Calculated properties

hybrid DFT (HSE06) run on Ti2IrRh (001) [Cmcm], 6.4 Å thick film (remark: doubtful: it includes the strain energy of another functional's geometry) finished: specific surface energy = 2.53 J m-2
hybrid DFT (HSE06) run on KH2N [P21212], (010) surface, 10.5 Å film finished: computed bandgap energy = 2.93 eV